First-principles data

Mg3SSeTe [P3m1] by HSE => calculated energy band gap 2.26 eV